First-principles data

| formula | space group | functional | result |
|---|---|---|---|
| LuAlH6 | Fm-3m | mTASK | calculated band gap 6.46 eV |
| AuNi5Se8 | I-4m2 | GGA-PBEsol | density of states within about 0.4 eV of the Fermi level 0.615 states/eV per atom |